Computed values

Crystal; Space group; Case; Theory; Phosphorus–carbon distance for the 2 closest carbon neighbors [Å]; Force constant k of the P–C stretch (2 nearest C atoms) [eV/Å²]; Interatomic distance r(P–C) to the 3rd through 4th closest C atoms [Å]; Radial force constant per pair for the 3rd to 4th shortest P–C distances [eV/Å²]; Minimum phosphorus–silicon separation r_min [Å]; Radial force constant of the shortest P–Si pair [eV/Å²]
3C-SiC; F-43m; interstitial phosphorus atom (P_i), q = +5; PBEsol; 1.76; 14.4; 1.90; 4.9; 2.40; 8.6